{"formula": "gaseous Mo(C4H6)(CO)4", "case": "name: (butadiene)tetracarbonylmolybdenum", "xc": "G0W0@ωB97X-D3(BJ)//ωB97X-D3(BJ)", "remark": "not checked against measurements", "EB of occupied level 19 (numbered from the HOMO, degenerate levels grouped) [eV]": 21.0, "EB of occupied level 20 (numbered from the HOMO, degenerate levels grouped) [eV]": 23.5, "EB of occupied level 21 (numbered from the HOMO, degenerate levels grouped) [eV]": 26.0, "EB of occupied level 22 (numbered from the HOMO, degenerate levels grouped) [eV]": 34.3}
{"formula": "gaseous CoCl2(NCMe)", "case": "name: (acetonitrile)dichlorocobalt", "xc": "G0W0@ωB97X-D3(BJ)//ωB97X-D3(BJ)", "remark": "not checked against measurements", "EB of occupied level 19 (numbered from the HOMO, degenerate levels grouped) [eV]": 16.7, "EB of occupied level 20 (numbered from the HOMO, degenerate levels grouped) [eV]": 17.2, "EB of occupied level 21 (numbered from the HOMO, degenerate levels grouped) [eV]": 17.6, "EB of occupied level 22 (numbered from the HOMO, degenerate levels grouped) [eV]": 19.0, "EB of occupied level 23 (numbered from the HOMO, degenerate levels grouped) [eV]": 19.1, "EB of occupied level 24 (numbered from the HOMO, degenerate levels grouped) [eV]": 23.5}
{"formula": "gaseous SiCl3(NH3)", "case": "name: amminetrichlorosilicon", "xc": "G0W0@ωB97X-D3(BJ)//ωB97X-D3(BJ)", "remark": "not checked against measurements", "EB of occupied level 19 (numbered from the HOMO, degenerate levels grouped) [eV]": 29.0}
{"formula": "gaseous RuF(NH2)", "case": "name: amidofluororuthenium", "xc": "G0W0@ωB97X-D3(BJ)//ωB97X-D3(BJ)", "remark": "not checked against measurements", "EB of occupied level 19 (numbered from the HOMO, degenerate levels grouped) [eV]": 34.1}
{"formula": "gaseous V(CF3)Cl3", "case": "name: trichloro(trifluoromethyl)vanadium", "xc": "G0W0@ωB97X-D3(BJ)//ωB97X-D3(BJ)", "remark": "not checked against measurements", "EB of occupied level 19 (numbered from the HOMO, degenerate levels grouped) [eV]": 23.4, "EB of occupied level 20 (numbered from the HOMO, degenerate levels grouped) [eV]": 25.4, "EB of occupied level 21 (numbered from the HOMO, degenerate levels grouped) [eV]": 25.8, "EB of occupied level 22 (numbered from the HOMO, degenerate levels grouped) [eV]": 38.2, "EB of occupied level 23 (numbered from the HOMO, degenerate levels grouped) [eV]": 40.6}
{"formula": "gaseous Ta(iPr)Cl4", "case": "name: tetrachloro(isopropyl)tantalum", "xc": "G0W0@ωB97X-D3(BJ)//ωB97X-D3(BJ)", "remark": "not checked against measurements", "EB of occupied level 19 (numbered from the HOMO, degenerate levels grouped) [eV]": 24.9, "EB of occupied level 20 (numbered from the HOMO, degenerate levels grouped) [eV]": 25.0, "EB of occupied level 21 (numbered from the HOMO, degenerate levels grouped) [eV]": 25.4}
{"formula": "gaseous ScH(NEtMe)2", "case": "name: bis(ethylmethylamido)hydridoscandium", "xc": "G0W0@ωB97X-D3(BJ)//ωB97X-D3(BJ)", "remark": "not checked against measurements", "EB of occupied level 19 (numbered from the HOMO, degenerate levels grouped) [eV]": 27.0, "EB of occupied level 20 (numbered from the HOMO, degenerate levels grouped) [eV]": 37.9}
{"formula": "gaseous Hf(NEt2)3", "case": "name: tris(diethylamido)hafnium", "xc": "G0W0@ωB97X-D3(BJ)//ωB97X-D3(BJ)", "remark": "not checked against measurements", "EB of occupied level 19 (numbered from the HOMO, degenerate levels grouped) [eV]": 20.5, "EB of occupied level 20 (numbered from the HOMO, degenerate levels grouped) [eV]": 22.6, "EB of occupied level 21 (numbered from the HOMO, degenerate levels grouped) [eV]": 24.1, "EB of occupied level 22 (numbered from the HOMO, degenerate levels grouped) [eV]": 26.9, "EB of occupied level 23 (numbered from the HOMO, degenerate levels grouped) [eV]": 38.9, "EB of occupied level 24 (numbered from the HOMO, degenerate levels grouped) [eV]": 39.2}
{"formula": "gaseous Ru(C2H4)(CO)4", "case": "name: tetracarbonyl(ethylene)ruthenium", "xc": "G0W0@ωB97X-D3(BJ)//ωB97X-D3(BJ)", "remark": "not checked against measurements", "EB of occupied level 19 (numbered from the HOMO, degenerate levels grouped) [eV]": 24.0, "EB of occupied level 20 (numbered from the HOMO, degenerate levels grouped) [eV]": 35.0}
{"formula": "gaseous Si(NMe2)2(OH)", "case": "name: bis(dimethylamido)(hydroxo)silicon", "xc": "G0W0@ωB97X-D3(BJ)//ωB97X-D3(BJ)", "remark": "not checked against measurements", "EB of occupied level 19 (numbered from the HOMO, degenerate levels grouped) [eV]": 20.9, "EB of occupied level 20 (numbered from the HOMO, degenerate levels grouped) [eV]": 22.9, "EB of occupied level 21 (numbered from the HOMO, degenerate levels grouped) [eV]": 27.6, "EB of occupied level 22 (numbered from the HOMO, degenerate levels grouped) [eV]": 30.9}
{"formula": "gaseous SiMe3(OPh)", "case": "name: trimethyl(phenoxy)silane", "xc": "G0W0@ωB97X-D3(BJ)//ωB97X-D3(BJ)", "remark": "not checked against measurements", "EB of occupied level 19 (numbered from the HOMO, degenerate levels grouped) [eV]": 22.2, "EB of occupied level 20 (numbered from the HOMO, degenerate levels grouped) [eV]": 22.9, "EB of occupied level 21 (numbered from the HOMO, degenerate levels grouped) [eV]": 23.4, "EB of occupied level 22 (numbered from the HOMO, degenerate levels grouped) [eV]": 26.2, "EB of occupied level 23 (numbered from the HOMO, degenerate levels grouped) [eV]": 31.7}